Ag₂Cl₈NaSb (space group P1̄) | r2SCAN+rVV10 | principal EFG component Vzz at the Sb site: 2.49 ×10²¹ V/m² | (Vxx − Vyy)/Vzz at the Sb site: 0.93 | magnitude of CQ(Sb): 32.7 MHz | highest ν_NQR(Sb): 8.75 MHz
Bi₄In₂S₉ (space group P3̄c1) | r2SCAN+rVV10 | principal EFG component Vzz at the In site: 0.95 ×10²¹ V/m² | (Vxx − Vyy)/Vzz at the In site: 0.00 | magnitude of CQ(In): 17.8 MHz | highest ν_NQR(In): 2.97 MHz
Cs₃S₃Si (space group C2/m) | r2SCAN+rVV10 | principal EFG component Vzz at the Si site: -2.25 ×10²¹ V/m² | (Vxx − Vyy)/Vzz at the Si site: 0.02
AgBaP (space group P6̄m2) | r2SCAN+rVV10 | principal EFG component Vzz at the Ba site: -6.84 ×10²¹ V/m² | (Vxx − Vyy)/Vzz at the Ba site: 0.00 | magnitude of CQ(Ba): 39.0 MHz | highest ν_NQR(Ba): 19.5 MHz | principal EFG component Vzz at the Ag site: 25.1 ×10²¹ V/m² | (Vxx − Vyy)/Vzz at the Ag site: 0.00
NiO₉Sr₃Tc₂ (space group P3̄m1) | r2SCAN+U | principal EFG component Vzz at the Ni site: -0.63 ×10²¹ V/m² | (Vxx − Vyy)/Vzz at the Ni site: 0.01 | magnitude of CQ(Ni): 2.45 MHz | highest ν_NQR(Ni): 1.23 MHz | principal EFG component Vzz at the Tc site: 4.01 ×10²¹ V/m² | (Vxx − Vyy)/Vzz at the Tc site: 0.15
C₇H₄BrN₃O₂ (space group P2₁/c) | r2SCAN+rVV10 | principal EFG component Vzz at the Br site: 77.9 ×10²¹ V/m² | (Vxx − Vyy)/Vzz at the Br site: 0.07 | magnitude of CQ(Br): 581 MHz | highest ν_NQR(Br): 291 MHz
LaAu3Sc4O12 (space group Im-3) | r²SCAN | principal EFG component Vzz at the La site: 0.00 ×10²¹ V/m² | principal EFG component Vzz at the Sc site: -1.40 ×10²¹ V/m² | (Vxx − Vyy)/Vzz at the Sc site: 0.00 | magnitude of CQ(Sc): 7.42 MHz | highest ν_NQR(Sc): 1.59 MHz | principal EFG component Vzz at the O site: 11.8 ×10²¹ V/m²
Au₅Cu₂In (space group I4/mmm) | r²SCAN | principal EFG component Vzz at the Cu site: 2.27 ×10²¹ V/m² | (Vxx − Vyy)/Vzz at the Cu site: 0.26 | magnitude of CQ(Cu): 12.1 MHz | highest ν_NQR(Cu): 6.11 MHz
Ta5AuS (space group F-43m) | r²SCAN | principal EFG component Vzz at the S site: -1.66 ×10²¹ V/m² | (Vxx − Vyy)/Vzz at the S site: 0.00 | magnitude of CQ(S): 2.78 MHz | highest ν_NQR(S): 1.39 MHz
YCoB4 (space group Pbam) | r²SCAN | principal EFG component Vzz at the Y site: -1.41 ×10²¹ V/m² | (Vxx − Vyy)/Vzz at the Y site: 0.07 | principal EFG component Vzz at the Co site: 5.57 ×10²¹ V/m² | (Vxx − Vyy)/Vzz at the Co site: 0.31 | magnitude of CQ(Co): 56.6 MHz | highest ν_NQR(Co): 12.0 MHz
K2AgCl4 (space group P4/mmm) | r2SCAN+rVV10 | principal EFG component Vzz at the Cl site: 14.6 ×10²¹ V/m² | (Vxx − Vyy)/Vzz at the Cl site: 0.08 | magnitude of CQ(Cl): 28.9 MHz | highest ν_NQR(Cl): 14.5 MHz
Y8FeGa2 (space group C2/m) | r²SCAN | principal EFG component Vzz at the Fe site: -4.84 ×10²¹ V/m² | (Vxx − Vyy)/Vzz at the Fe site: 0.08 | principal EFG component Vzz at the Ga site: 2.40 ×10²¹ V/m² | (Vxx − Vyy)/Vzz at the Ga site: 0.70 | magnitude of CQ(Ga): 9.91 MHz | highest ν_NQR(Ga): 5.34 MHz
SrCa2MgAu4 (space group R-3m) | r²SCAN | principal EFG component Vzz at the Sr site: -1.45 ×10²¹ V/m² | (Vxx − Vyy)/Vzz at the Sr site: 0.00 | magnitude of CQ(Sr): 10.7 MHz | highest ν_NQR(Sr): 1.78 MHz | principal EFG component Vzz at the Ca site: 2.44 ×10²¹ V/m² | (Vxx − Vyy)/Vzz at the Ca site: 0.00
ClI₆Nb₃Se (space group P3m1) | r2SCAN+rVV10 | principal EFG component Vzz at the Cl site: -8.01 ×10²¹ V/m² | (Vxx − Vyy)/Vzz at the Cl site: 0.00 | magnitude of CQ(Cl): 15.8 MHz | highest ν_NQR(Cl): 7.91 MHz
Rb₈SSb₂ (space group Immm) | r2SCAN+rVV10 | principal EFG component Vzz at the Sb site: -5.98 ×10²¹ V/m² | (Vxx − Vyy)/Vzz at the Sb site: 0.53 | magnitude of CQ(Sb): 78.5 MHz | highest ν_NQR(Sb): 22.4 MHz | principal EFG component Vzz at the S site: 3.41 ×10²¹ V/m² | (Vxx − Vyy)/Vzz at the S site: 0.03
BiO₂ (space group P4₂/mnm) | r²SCAN | principal EFG component Vzz at the Bi site: 18.7 ×10²¹ V/m² | (Vxx − Vyy)/Vzz at the Bi site: 0.25 | magnitude of CQ(Bi): 191 MHz | highest ν_NQR(Bi): 31.7 MHz | principal EFG component Vzz at the O site: -11.4 ×10²¹ V/m² | (Vxx − Vyy)/Vzz at the O site: 0.00
AlCeCu (space group P6̄2m) | r²SCAN | principal EFG component Vzz at the Al site: 0.70 ×10²¹ V/m² | (Vxx − Vyy)/Vzz at the Al site: 0.52 | magnitude of CQ(Al): 2.48 MHz | highest ν_NQR(Al): 0.710 MHz
GeSe₂Y₃ (space group P3̄m1) | r²SCAN | principal EFG component Vzz at the Ge site: 2.48 ×10²¹ V/m² | (Vxx − Vyy)/Vzz at the Ge site: 0.00 | magnitude of CQ(Ge): 11.8 MHz | highest ν_NQR(Ge): 1.96 MHz | principal EFG component Vzz at the Se site: -1.48 ×10²¹ V/m² | (Vxx − Vyy)/Vzz at the Se site: 0.00
AsCu₈ (space group I4/mmm) | r²SCAN | principal EFG component Vzz at the As site: -4.75 ×10²¹ V/m² | (Vxx − Vyy)/Vzz at the As site: 0.00 | magnitude of CQ(As): 35.7 MHz | highest ν_NQR(As): 17.8 MHz
Br₈Cs₃PbTl₃ (space group R3̄m) | r2SCAN+rVV10 | principal EFG component Vzz at the Pb site: 0.93 ×10²¹ V/m² | (Vxx − Vyy)/Vzz at the Pb site: 0.00
C₂CuNZr₄ (space group R3̄m) | r²SCAN | principal EFG component Vzz at the Cu site: -2.92 ×10²¹ V/m² | (Vxx − Vyy)/Vzz at the Cu site: 0.00 | magnitude of CQ(Cu): 15.5 MHz | highest ν_NQR(Cu): 7.77 MHz | principal EFG component Vzz at the C site: 0.16 ×10²¹ V/m² | (Vxx − Vyy)/Vzz at the C site: 0.00
HfNb₂Ta₈ (space group C2/m) | r²SCAN | principal EFG component Vzz at the Hf site: 4.36 ×10²¹ V/m² | (Vxx − Vyy)/Vzz at the Hf site: 0.27 | magnitude of CQ(Hf): 355 MHz | highest ν_NQR(Hf): 75.5 MHz | principal EFG component Vzz at the Nb site: 1.64 ×10²¹ V/m² | (Vxx − Vyy)/Vzz at the Nb site: 0.14
Cs2ZnPH (space group P21/m) | r2SCAN+rVV10 | principal EFG component Vzz at the Zn site: 15.9 ×10²¹ V/m² | (Vxx − Vyy)/Vzz at the Zn site: 0.29 | magnitude of CQ(Zn): 46.8 MHz | highest ν_NQR(Zn): 13.8 MHz | principal EFG component Vzz at the P site: 2.37 ×10²¹ V/m² | (Vxx − Vyy)/Vzz at the P site: 0.25
La₂Pt₂Sn (space group P4/mbm) | r²SCAN | principal EFG component Vzz at the La site: -5.57 ×10²¹ V/m² | (Vxx − Vyy)/Vzz at the La site: 0.68 | magnitude of CQ(La): 27.7 MHz | highest ν_NQR(La): 5.66 MHz | principal EFG component Vzz at the Sn site: 3.04 ×10²¹ V/m² | (Vxx − Vyy)/Vzz at the Sn site: 0.00
Br₅CuKY (space group C2/c) | r2SCAN+rVV10 | principal EFG component Vzz at the Cu site: -0.88 ×10²¹ V/m² | (Vxx − Vyy)/Vzz at the Cu site: 0.25 | magnitude of CQ(Cu): 4.68 MHz | highest ν_NQR(Cu): 2.36 MHz
Au₈Mg (space group I4/mmm) | r²SCAN | principal EFG component Vzz at the Mg site: -0.18 ×10²¹ V/m² | (Vxx − Vyy)/Vzz at the Mg site: 0.11 | magnitude of CQ(Mg): 0.884 MHz | highest ν_NQR(Mg): 0.265 MHz
Ta2Mn5AlB2 (space group P4/mbm) | r²SCAN | principal EFG component Vzz at the Ta site: 11.3 ×10²¹ V/m² | (Vxx − Vyy)/Vzz at the Ta site: 0.16 | magnitude of CQ(Ta): 869 MHz | highest ν_NQR(Ta): 186 MHz | principal EFG component Vzz at the Al site: 0.23 ×10²¹ V/m² | (Vxx − Vyy)/Vzz at the Al site: 0.00
CaLa₄S₅ (space group I4/m) | r2SCAN+rVV10 | principal EFG component Vzz at the Ca site: 0.87 ×10²¹ V/m² | (Vxx − Vyy)/Vzz at the Ca site: 0.00 | magnitude of CQ(Ca): 0.853 MHz | highest ν_NQR(Ca): 0.183 MHz | principal EFG component Vzz at the La site: 1.49 ×10²¹ V/m² | (Vxx − Vyy)/Vzz at the La site: 0.26
CaNiP₂Pd (space group I4̄m2) | r²SCAN | principal EFG component Vzz at the Ca site: -0.55 ×10²¹ V/m² | (Vxx − Vyy)/Vzz at the Ca site: 0.00 | magnitude of CQ(Ca): 0.546 MHz | highest ν_NQR(Ca): 0.117 MHz | principal EFG component Vzz at the Ni site: 0.87 ×10²¹ V/m² | (Vxx − Vyy)/Vzz at the Ni site: 0.00
AgGa₂Sc (space group P4/mmm) | r²SCAN | principal EFG component Vzz at the Ga site: 6.84 ×10²¹ V/m² | (Vxx − Vyy)/Vzz at the Ga site: 0.15 | magnitude of CQ(Ga): 28.3 MHz | highest ν_NQR(Ga): 14.2 MHz
Ga₅Ge₃Sr₂ (space group P4̄m2) | r²SCAN | principal EFG component Vzz at the Sr site: -0.08 ×10²¹ V/m² | (Vxx − Vyy)/Vzz at the Sr site: 0.58 | magnitude of CQ(Sr): 0.624 MHz | highest ν_NQR(Sr): 0.101 MHz
Al₂GaSc (space group P4/mmm) | r²SCAN | principal EFG component Vzz at the Sc site: -0.12 ×10²¹ V/m² | (Vxx − Vyy)/Vzz at the Sc site: 0.00 | magnitude of CQ(Sc): 0.616 MHz | highest ν_NQR(Sc): 0.132 MHz | principal EFG component Vzz at the Ga site: 5.87 ×10²¹ V/m² | (Vxx − Vyy)/Vzz at the Ga site: 0.00